Calculated properties

Formula  Symmetry  System  Theory  Remark  Result
gas-phase dissociative ionization e⁻ + ScEt3 → ScEt2 + C2H5⁺ + 2 e⁻  -  -  B2GP-PLYP-D3(BJ)//ωB97X-D3(BJ)  not checked against measurements  thermochemical threshold energy at 0 K 10.99 eV
monoclinic HfO2  -  pair made of a Sc substitutional on Hf and a Ta substitutional on Hf, charge -1, spin 1/2, about C1 symmetry, nucleus: Ta with 7 O at 2.01 to 2.24 Å, part of the defect and with the most spin  DD-PBE0 on HSE06 geometries  -  net spin on the atom (in its Voronoi cell) 0.674 electrons
formation of Co(CO)2(NO)* and CO* from Co(CO)3(NO)* on the Al/Co-terminated (110) facet of CoAl already carrying 17.6 Co adatoms per nm²  -  surface cell area 0.91 nm²  harmonic transition-state theory on RPBE//rev-vdW-DF2  may include the slab's own magnetism; only an estimate, as no saddle converged; may be too fast, as any rise to the separated fragments isn't counted; further bonds break past the saddle  log10 of the reaction probability per collision from the gas (300 °C) -0.7
isolated system of one neutral lutetium atom and one neutral lead atom  -  sign convention: + for a positive Pb end, state: lowest found  scalar-relativistic r²SCAN  -  dipole moment (0.45 Å apart) -2.54 D; dipole moment (0.5 Å apart) -2.33 D; dipole moment (0.6 Å apart) -3.68 D; dipole moment (0.7 Å apart) -6.71 D; dipole moment (0.8 Å apart) -5.95 D; dipole moment (0.9 Å apart) -5.94 D
aqueous oxidation of the Si-H bond of SiH-H on an edge of a ten-atom cage cut from silicon and capped with H, as on a (100) face (a cluster model of silicon) by H2SO5  -  3 extra explicit H2O, preassociated etchant at 1 mol/L, concerted oxidation  LC-ωPBE-D3(BJ)/SMD//B3LYP-D4  this method missed its lab check; the change with temperature is unreliable; B3LYP-D4 and ωB97M-V disagree, so the saddle may be misplaced  log10 of the Eyring rate per bond in s⁻¹ (80 °C, 1 mol/L of preassociated etchant) -11.3; log10 of the Eyring rate per bond in s⁻¹ (130 °C, 1 mol/L of preassociated etchant) -9.5
InP  F-43m, #216  ordered Be-for-In substitution (1 per 8 In sites), In7BeP8 (F-43m), uncharged cell, stretched in the [111] direction with all other strains free to relax  r2SCAN  -  transverse strain (perpendicular to the load and to [1-10], at 12.5% tensile strain) -2.3 %; transverse strain (perpendicular to the load and to [1-10], at 15% tensile strain) -2.6 %; transverse strain (perpendicular to the load and to [1-10], at 17.5% tensile strain) -2.7 %; transverse strain (perpendicular to the load and to [1-10], at 18.9% tensile strain) -2.7 %; transverse strain (perpendicular to the load and to [1-10], at 19.5% tensile strain) -2.7 %; transverse strain (perpendicular to the load and to [1-10], at 20% tensile strain) -2.6 %
amorphous Ta2O5 with 4.7 OH per nm²  -  C atom (in C6H18N3Ti; bonded to 3 H and N; one of 6 alike) of the adsorbed product of the step O-H* + Ti(NMe2)4 → O-Ti(NMe2)3* + HNMe2, coverage 0.79 per nm²  HSE06 ΔSCF on r²SCAN+rVV10 geometries  not checked against measurements; one small patch, and a learned potential made the glass; the surface is metastable, as it has a lower form; the product may have lower forms  core-level C 1s binding-energy shift (relative to C bonded to 3 H and N in gaseous Ti(NMe2)4, a mean over 8 such atoms) -0.80 eV
single Bi adatom at a triangular-microfacet step edge (B step) on the (0001) face of Hf  -  -  transition-state theory on r²SCAN+rVV10 with PBEsol's prefactor  this method missed its lab check on barriers; the slab's magnetism may be an artefact  rate per path of descending the step by a hop (25 °C) 4.5 s⁻¹; rate per path of descending the step by a hop (100 °C) 800 s⁻¹; rate per path of descending the step by a hop (250 °C) 300000 s⁻¹; rate per path of descending the step by a hop (400 °C) 8e+06 s⁻¹
anation of aqueous [HfCl2(H2O)5]²⁺ by Cl⁻ yielding [HfCl3(H2O)4]⁺ + H2O  -  -  DLPNO-CCSD(T)/CBS//B3LYP-D4 plus ωB97M-V/SMD solvation with no outer waters  the same calculation in ωB97M-V/SMD missed its lab check; the method's mean absolute error on like measurements is 9.5 log units  log10 of the binding constant at 25 °C 10.9
amorphous In-Ga oxide (In:Ga = 1:5)  -  Ga atom (bonded to 4 O; 3.04 Å from the defect) at an O vacancy (charge 0; the missing O was bonded to 1 In and 2 Ga; nearest metals Ga at 1.6 Å, Ga at 2.1 Å, In at 2.2 Å, Ga at 3.0 Å and Ga at 3.3 Å)  r2SCAN  such values missed their lab check; a learned potential made the glass  quadrupole coupling C_Q of ⁷¹Ga -15.8 MHz; field-gradient asymmetry η 0.85
Si–O scission in SiF3–OAl(OH)3⁻ by OH⁻ in aqueous solution (cluster model for Al-bearing silicate)  -  plus 3 explicit H2O, etchant conc. 1 M, proceeding associatively  PBE0-D3(BJ)/SMD//B3LYP-D4  this method missed its lab check; the change with temperature is unreliable; continuum solvation is poor at so high a charge; the metal has fewer neighbors than in many solids, so may react far more easily than its film; the metal may hold too few waters; forms with a further bridge, which can be much lower, were left out  log10 of the Eyring rate per bond in s⁻¹ (80 °C, 1 mol/L of etchant) 1.7
bixbyite Sc2O3  -  pair made of an Al substitutional on Sc and a N substitutional on O, most favourable atomic arrangement for each defect charge  DD-r²SCAN  the pair may not be bound; not checked against measurements  transition level above valence band (0/-1) 3.13 eV; pressure coefficient of the transition level's height above the valence band (0/-1) 7 meV/GPa; pressure coefficient of the transition level's depth below the conduction band (0/-1) 1 meV/GPa
cubic Mo3Si  Pm-3n, #223  suspended (100)-oriented film, 1.16 nm in thickness,, thickness: 9 atomic layers, termination: Mo/Si on each face, T = 300 K, J ∥ more conductive in-plane <100> axis  r2SCAN  not checked against measurements  ballistic conductance per width 12.4 G₀/nm; ballistic conductance per cross-sectional area 0.825 ×10¹⁵ S/m²; ratio to the bulk's ballistic conductance per area 0.999; ratio to the bulk's conductivity (at the same constant relaxation time) 0.839
scission of surface-bound Al(C2H5)2 into surface-bound Al(C2H5) and C2H5 on the Al/Ru termination of RuAl(110)  -  -  harmonic transition-state theory on optB88-vdW//rev-vdW-DF2  the same calculation in rev-vdW-DF2 missed its lab check on barriers  log10 of the forward rate constant in s⁻¹ (200 °C) 12.3; log10 of the forward rate constant in s⁻¹ (300 °C) 12.3; log10 of the forward rate constant in s⁻¹ (400 °C) 12.3; log10 of the backward rate constant in s⁻¹ (300 °C, per site at unit coverages) 10.4
In-Ga-Zn oxide (amorphous, 1:3:6 metal atomic ratio)  -  Zn atom (bonded to 4 O; 3.61 Å from the defect) at interstitial H (charge -1; as H on metal; nearest metals Zn at 1.6 Å, In at 2.2 Å, Zn at 2.6 Å, Ga at 2.7 Å and Ga at 3.1 Å)  LAK on r²SCAN geometries  such values missed their lab check; a learned potential made the glass; usually not the lowest form at this charge; includes a lasting rearrangement of the glass  quadrupole coupling C_Q of ⁶⁷Zn 21.8 MHz
fourth transition state in the aqueous cleavage of the Si-Si bond of SiH3-SiH3 (a cluster model of silicon) by F⁻  -  1 further explicit water, etchant at 1 mol/L, associative path; at this point: H transfer  ωB97M-V/SMD//B3LYP-D4  -  intrinsic atomic orbital charge on the central Si 1.06 e; intrinsic atomic orbital charge on the leaving Si -0.08 e
Si (Fd-3m) with Ti on 1.56% of the Si sites (7.7×10²⁰ cm⁻³)  -  periodic array of neutral dopants, at the undoped r2SCAN lattice, no spin-orbit coupling  TASK on r²SCAN geometries  the same calculation in HSE06 missed its lab check  calculated change in the band gap on doping (between the host-like band edges) -0.021 eV
reaction AlH2(Me-amd)* → AlH(Me-amd)* + H* on Al/Cu-terminated θ-CuAl2(101)  -  Me-amd: N,N'-dimethylacetamidinate  r²SCAN+rVV10//rev-vdW-DF2  this method puts whole depositions too far uphill  reaction energy (each species adsorbed separately) -0.33 eV
amorphous Ga2O3  -  Ga atom (bonded to 4 O; 3.49 Å from the defect) at an O vacancy holding two H (charge 0; as two H on metals; the missing O was bonded to 3 Ga; nearest metals Ga at 1.6 Å, Ga at 2.0 Å, Ga at 2.1 Å, Ga at 3.0 Å and Ga at 3.6 Å)  LAK on r²SCAN geometries  such values missed their lab check; a learned potential made the glass  quadrupole coupling C_Q of ⁷¹Ga 9.4 MHz
amorphous ternary oxide containing indium and gallium in a mole ratio of 3 to 1  -  O atom (neighbours Ga at 1.91 Å (which has 4 O), In at 2.21 Å (6 O), In at 2.21 Å (5 O), In at 2.25 Å (5 O)), sample 8, generated by quenching, no defect introduced, smeared by 1 eV, energy axis anchored to the peak position measured for ZnO  LAK with a full core hole on r²SCAN geometries  not checked against measurements; a learned potential made the glass  peak cross-section of the O K-edge absorption (1st of 2 peaks) 0.96 Mb; peak cross-section of the O K-edge absorption (2nd of 2 peaks) 0.73 Mb
MgAl2O4 spinel  -  K substitutional on Al  HSE06  a charge may not be stable; the host's gap may be too narrow  transition level above valence band (+2/+1) 0.11 eV; transition level below conduction band (+2/+1) 7.07 eV
Co(tmeda)Cl2 adsorbed on Co/Si-terminated CoSi(100) precovered with 20.5 Co per nm²  -  1.56 nm² cell, tmeda: tetramethylethylenediamine  rev-vdW-DF2  an adsorbed state may be short-lived; it may split as it lands  net Bader charge on the adsorbate -0.28 e; work function change on adsorption -1.45 eV; highest harmonic wavenumber of the adsorbate 3062 cm-1
In-Ga-Zn oxide (amorphous, 1:4:1 metal atomic ratio)  -  H atom (neighbours Ga at 1.64 Å (which has 3 O), In at 2.20 Å (5 O); nearest O at 2.59 and 2.75 Å) at an O vacancy holding one H (charge 0; as H on metal; the missing O was bonded to 1 In and 2 Ga; nearest metals Ga at 1.7 Å, Ga at 1.9 Å, In at 2.4 Å, Ga at 3.4 Å and Zn at 3.5 Å)  r2SCAN  not checked against measurements; a learned potential made the glass; it may ionize in a larger cell; this form is never the stable one in HSE06  isotropic ¹H hyperfine coupling 109 MHz; principal ¹H hyperfine value (smallest in size) 103 MHz; principal ¹H hyperfine value (middle in size) 105 MHz; principal ¹H hyperfine value (largest in size) 119 MHz
the gas-phase protolysis RhF6 + HCOOH → Rh(HCOO)F5 + HF  -  -  ωB97X-D3(BJ)  -  transition-state entropy at 298 K and 1 bar (relative to the separated reactants, quartet path, step 3 of 3) -110.4 J/(mol K); zero-point contribution to the transition-state enthalpy (relative to the separated reactants, quartet path, step 3 of 3) -10.7 kJ/mol